First-principles data

transition state for diffusion of O into the Si-terminated MnP-type RhSi(011) surface, axes b < a < c, 1.3 O atoms/nm², between its most stable site up to 2.15 Å deep and that 2.15 to 4.3 Å deep by rev-vdW-DF2 => maximum host-atom displacement Δr_max 0.64 angstrom, host strain energy E_strain 1.19 eV
InAgLi₂ (F4̄3m, cubic), r2SCAN structure by r2SCAN+SOC + Boltzmann transport with a constant mean free path (remark: the same calculation in r2SCAN missed its lab check) => apparent carrier concentration from the magnitude of the mean Hall coefficient at 295 K 9.27 ×10²² cm⁻³, μ_Hall/ℓ (T = 295 K, MFP ℓ in nm) 0.684 cm²/Vs